DFT results

| Compound | Space group | Theory | Result |
|---|---|---|---|
| RuAcAsH | P4/nmm | r2SCAN | bare plasma frequency ωpl 3.13 eV; root-mean-square Fermi velocity 3.99 ×10⁵ m/s; ρλ 20.8 ×10⁻¹⁶ Ω m²; ωp,min 3.05 eV; highest plasma frequency ωp in any direction 3.28 eV; best-axis ρλ 20.6 ×10⁻¹⁶ Ω m² |
| calcium palladium germanide CaPdGe | P-62m | r2SCAN | Ca 3d PDOS at EF (states/eV/Ca atom) 0.31; Pd 4d PDOS at EF (states/eV/Pd atom) 0.18; Ge 4s PDOS at EF (states/eV/Ge atom) 0.029; Ge 4p PDOS at EF (states/eV/Ge atom) 0.51 |